formula  system  theory  remark  result
PH$_3$ on bare C-type (bixbyite) In$_2$O$_3$(111)  coverage 0.56 per nm², intact  rev-vdW-DF2//r²SCAN+rVV10  not checked against measurements; electrons probably enter the slab's conduction band, so it's sensitive to the cell and method; a lower structure may have been missed; a bond of the surface opens  adsorption energy, defined as E(adsorbate/surface) − E(surface) − E(free adsorbate) -1.25 eV
H$_2$S/Pd(111), clean surface  coverage 0.95 per nm², intact  rev-vdW-DF2  the same calculation in r2SCAN+rVV10 missed its lab check  adsorption energy, defined as E(adsorbate/surface) − E(surface) − E(free adsorbate) -0.96 eV
cyclo[C(CH$_3$)CH$_2$CH$_2$CH$_2$CH]* on Ir(111)  -  rev-vdW-DF2  this method missed its lab check  energy of adsorption (negative = exothermic) -1.43 eV; formation energy relative to CH$_4$(g) and H$_2$(g) 3.82 eV
chd adsorbed on Rh(211)  chd: 1,3-cyclohexadiene  optB88-vdW//rev-vdW-DF2  the same calculation in rev-vdW-DF2 missed its lab check  energy of adsorption (negative = exothermic) -2.88 eV; formation energy relative to CH$_4$(g) and H$_2$(g) 3.62 eV
BMe3 adsorbed on fluorinated monoclinic HfO2(-111), with 18.3 F per nm²  coverage 0.76 per nm², intact  r²SCAN+rVV10  not checked against measurements; the surface is metastable, as it has a lower form  adsorption energy, defined as E(adsorbate/surface) − E(surface) − E(free adsorbate) -0.43 eV
AlMe2(OiPr) adsorbed on Si0.5Ge0.5(100)-(2×1), with one H on each dimer atom  coverage 0.82 per nm², intact  r²SCAN+rVV10  not checked against measurements; one random arrangement of the alloy; counts from the monomer, though the vapour can be largely dimers; at best metastable, as a reacted form is lower in r2SCAN+rVV10  adsorption energy, defined as E(adsorbate/surface) − E(surface) − E(free adsorbate) -0.60 eV
adsorbed methanol (MeOH) on the bare (110) facet of In$_{0.5}$Ga$_{0.5}$As  coverage 0.69 per nm², intact  HSE06-D3//r²SCAN+rVV10  the same calculation in r2SCAN+rVV10 missed its lab check; the alloy is an ordered stand-in  adsorption energy, defined as E(adsorbate/surface) − E(surface) − E(free adsorbate) -1.00 eV
PH$_3$ adsorbate on 4H-SiC(0001) with a complete Si–H termination layer  coverage 1.02 per nm², intact  rev-vdW-DF2//r²SCAN+rVV10  not checked against measurements  adsorption energy, defined as E(adsorbate/surface) − E(surface) − E(free adsorbate) -0.13 eV
aniline adsorbed on a free monolayer of MoS2, with one top S in 16 missing  coverage 0.72 per nm², intact  r²SCAN+rVV10  not checked against measurements  adsorption energy, defined as E(adsorbate/surface) − E(surface) − E(free adsorbate) -0.64 eV
pyridine adsorbed on dried amorphous SiO2, with strained, exposed Si and 1.4 free OH per nm²  coverage 0.69 per nm², intact  RPA+rSE@PBEsol//r²SCAN+rVV10  the same calculation in CCSD(T)-corrected RPA+rSE missed its lab check; one small patch, and a learned potential made the glass; the surface is metastable, as it has a lower form  adsorption energy, defined as E(adsorbate/surface) − E(surface) − E(free adsorbate) -1.86 eV
F-precovered Mo(110) (7.1 F per nm²) with adsorbed Si$_2$H$_6$  1.12 nm² cell  rev-vdW-DF2  this method missed its lab check on clean surfaces; the layer rearranges into a higher form than its reference, and a lower one may exist; an adsorbate has partly split; an adsorbed state may be short-lived; it may split as it lands  energy of adsorption (negative = exothermic) -2.46 eV
acetic acid adsorbed on bare α-Al2O3(0001)  coverage 0.73 per nm², intact  RPBE-D3//r²SCAN+rVV10  at best metastable, as a reacted form is lower in r2SCAN+rVV10  adsorption energy, defined as E(adsorbate/surface) − E(surface) − E(free adsorbate) -1.43 eV